Computed values

A W atom (in Cl3OW; bonded to O and 3 Cl, and to O and Ir of the surface) of reacted WOCl4 (split into Cl3OW (on Ir and O) and Cl (on Ir)) on Ir(111)-(2×2) with 0.25 ML of O in fcc sites (areal coverage of 0.98 per square nanometer) was studied in r2SCAN ΔSCF on r2SCAN+rVV10 geometries (remark: its lab check passed, but had no case like this; its calibration, in a metal, may not carry over; other products may be lower; less sure for a transition metal in a compound), where its core-level W 4f7/2 binding energy (from the Fermi level, calibrated to one measured line) equals 33.57 eV.
Within r2SCAN+rVV10//rev-vdW-DF2, the dissociation of adsorbed MoO2I2 into adsorbed MoO2I and I on Al-precovered Mo(321) (5.4 Al atoms per nm²) (surface cell area 1.11 nm²) (remark: the same calculation in rev-vdW-DF2 missed its lab check on clean surfaces' barriers) is found to have an energy of the transition state relative to the gas-phase reactant of -6.01 eV and an energy of the transition state less that on the clean surface, both relative to the gas of 1.63 eV.
Within PW6B95-D3(BJ)//ωB97X-D3(BJ), the gas-phase reaction Rh(CH2CHCH2)(CO)2 + CH3SH → Rh(CH3S)(CO)2 + CH3CHCH2 (remark: the same calculation in ωB97M-V missed its lab check on transition metals' reaction enthalpies) is found to have a reaction enthalpy at 298 K of 28.9 kJ/mol.
Within harmonic transition-state theory on RPBE//rev-vdW-DF2, H2O(a) → OH(a) + H(a) on Rh(211) precovered with 1.7 hexafluoroacetylacetonato ligands/nm² (1.78 nm² cell, hfac: hexafluoroacetylacetonate) (remark: the layer has a lower arrangement that the search missed; counts from the reactant's rearranged layer; the search may have missed a lower arrangement of the layer; any barrier to entering the layer is left out) is found to have a log10 of the reaction probability per collision from the gas (300 °C, if the layer doesn't block it) of -7.3.
C at a vacancy trap on the B sublattice of zirconium diboride (P6/mmm) (nearest neighbors of C: 3 B) was studied in r2SCAN+rVV10 on rescaled r2SCAN geometries (remark: not checked against measurements), where its binding energy of interstitial C to the vacancy (positive if they attract, without zero-point energy) equals 6.04 eV and its binding energy of interstitial C to the vacancy (positive if they attract, with zero-point energy from r2SCAN) equals 6.09 eV.
An O atom (bonded to 3 In and 1 Zn; 3.06 Å from the defect) at an O vacancy holding one H (charge +1; as H on metal; the missing O was bonded to 2 In and 1 Zn; nearest metals In at 2.0 Å, Zn at 2.1 Å, In at 2.1 Å, Zn at 2.9 Å and Ga at 3.6 Å) in In-Ga-Zn oxide (amorphous, 2:1:2 metal atomic ratio) was studied in HSE06 on r2SCAN geometries (remark: such values missed their lab check; a learned potential made the glass), where its quadrupole coupling C_Q of ¹⁷O equals -1.34 MHz.
Within PBEsol on HSE06 geometries, a pair made of a titanium-for-hafnium substitution and a magnesium-for-hafnium substitution (Ti_{Hf}–Mg_{Hf}) in polar orthorhombic hafnium oxide (Pca2_1) (charge -1, spin 1/2, about C1 symmetry, nucleus: Ti with 7 O at 1.78 to 2.52 Å, part of the defect, 3.53 Å from the atom with the most spin) (remark: transition-metal guests' couplings missed their lab check; this charge is never the stable one; the electron may be partly the host's own) is found to have an isotropic ⁴⁷Ti hyperfine coupling a of 0.07 MHz and an axial ⁴⁷Ti hyperfine coupling b (A∥ = a + 2b) of -0.07 MHz.
C on N's site next to Zn on Al's site in wurtzite AlN (P63mc) (charge -1, spin 1/2, about C3v symmetry, nucleus: N with 3 Al at 1.85 to 1.86 Å and 1 Zn at 2.00 Å, 3.3 Å from the atom with the most spin, mean of 3 alike) was studied in DD-PBE0 on HSE06 geometries, where its isotropic ¹⁴N hyperfine coupling a equals 4.67 MHz, its axial ¹⁴N hyperfine coupling b (A∥ = a + 2b) equals 2.31 MHz, its quadrupole coupling eQVzz/h of ¹⁴N equals 0.60 MHz and its net spin on the atom (in its Voronoi cell) equals 0.042 electrons.